* NiNb2 (I4/mcm): MACE-MPA-0 (machine-learned potential) bulk modulus 195 GPa
* TiHf2SiC4 (P3m1), at 8 GPa: hybrid DFT (HSE06) change in volume -4.244 %
* ZrVSn (I4/mmm): HSEsol+SOC calculated band gap 0.00 eV
* SrSi4O9 (P-6c2): r2SCAN+D3(BJ)-ATM hole mass (harmonic mean over directions) 2.001 m_e
* lithium gallium sulfide (I-42d): EV93 electron effective mass 0.50 m_e
* ZrPt2Ag (P4/mmm): hybrid DFT (HSE06) calculated band gap 0.00 eV
* ZnCaLi2Sb2 (P-4m2): PET-OMat-S (machine-learned potential) elastic constant C44 12.15 GPa, Poisson's ratio (Hill average) 0.301, longitudinal speed of sound in a polycrystal 3.793 km/s, transverse speed of sound in a polycrystal 2.022 km/s, elastic Debye temperature 226.5 K
* Ni2PdHfGe2 (P4mm), biaxial ε_∥ = +2%, (001) plane: PET-OMat-S (machine-learned potential) volume 15.2 Å³/atom